First-principles data

Crystal	Symmetry	Theory	Result
cubic ScNbRh6	Fm-3m	r2SCAN	interband ε2 (0.5 eV) 41; interband ε2 (0.75 eV) 38; interband ε2 (1 eV) 56; interband ε2 (1.25 eV) 44; interband ε2 (1.5 eV) 49; interband ε2 (2 eV) 38
orthorhombic Sr2InGaS5	Cmc21	r2SCAN	electron mass (along a) 0.20 m_e; electron mass (along c) 0.91 m_e; electron mass (along b) 1.9 m_e